HISS+SOC run on Hf3CN2 (space group #71) finished: computed band gap = 0.00 eV